First-principles data

PET-OMAD-S (machine-learned potential) predicts that SrInAl₂Sb [P3m1] (remark: without LO-TO splitting) has a highest Γ-point phonon frequency of 276 cm-1.

MACE-MPA-0 (machine-learned potential) gives Sn substituting for P (site 1 of 3) in Ga4P3As [R3m] (1 in 12) a ΔE_sub of 1.54 eV.

PBEsol gives the (11-20) surface of MgCdZn2S4 [P3m1] (7.8 Å film) an ionization potential of 6.15 eV.

PBE+D3 gives the neutral point defect V_Se (site 2 of 2) in 3R-GaSe (52-atom cell, Se-rich) (remark: doubtful: it includes the strain energy of another functional's geometry) an E_form of 2.61 eV.